{"formula": "silicon", "sg": "Fd-3m", "case": "substitutional Tl on the Si site at the 90° Shockley partial dislocation, Burgers vector 1/6⟨112⟩, line along ⟨110⟩, glide plane (111), core structure: glide set, with the single-period reconstruction, one defect per 15.4 Å of line", "xc": "HSE06 on r²SCAN geometries", "remark": "the same calculation in r2SCAN missed its lab check", "binding energy to the dislocation (positive if they attract, Fermi level 0.1 eV above the valence band) [eV]": 0.96, "binding energy to the dislocation (positive if they attract, Fermi level 0.98 eV above the valence band) [eV]": 0.76}